First-principles data

the reaction Ru(CH2CHCHCH2)(PhEt)* → Ru(CH2CHCHCH)(PhEt)* + H* on Ru(10-15) precovered with 5.9 NH per nm² (1.69 nm² cell, PhEt: ethylbenzene) was studied in optB88-vdW//rev-vdW-DF2 (remark: the same calculation in rev-vdW-DF2 missed its lab check on clean surfaces' barriers; the layer rearranges into a higher form than its reference, and a lower one may exist; the search may have missed a lower arrangement of the layer), where its ETS − EIS, with the adsorbed reactant as initial state equals 0.85 eV and its Ea,app (from the gas-phase reactant) equals -2.11 eV.

Within optB88-vdW//rev-vdW-DF2, scission of surface-bound CH3CH(CH3)NC(C)NCH(CH3)CH3 into surface-bound CH3CH(CH3)NCC and CH3CH(CH3)N on the Co/Si termination of CoSi2(110) (remark: the same calculation in rev-vdW-DF2 missed its lab check) is found to have an ETS − EIS, with the adsorbed reactant as initial state of 0.68 eV.

cleavage of MoO2Cl2* into MoO2Cl* + Cl* on a tetragonal MoSi2(112) slab terminated by Si and pre-covered by 6.5 CH3 per nm² (1.24 nm² surface supercell) was studied in optB88-vdW//rev-vdW-DF2 (remark: the same calculation in rev-vdW-DF2 missed its lab check on clean surfaces' barriers; the surface itself rearranges; the layer rearranges into a higher form than its reference, and a lower one may exist; it may split as it lands; the layer has a lower arrangement that the search missed; may include a further rebuilding of the surface), where its ETS − EIS, with the adsorbed reactant as initial state equals 0.15 eV.

the reaction Ti(N(CH3)2)2Cl2* → Ti(CH3NCH2)(N(CH3)2)Cl2* + H* on Si-terminated C54-TiSi2(111) precovered with 8.8 Si per nm² (1.36 nm² cell) was studied in optB88-vdW//rev-vdW-DF2 (remark: the same calculation in rev-vdW-DF2 missed its lab check on clean surfaces' barriers), where its ETS − EIS, with the adsorbed reactant as initial state equals 0.94 eV and its Ea,app (from the gas-phase reactant) equals -0.03 eV.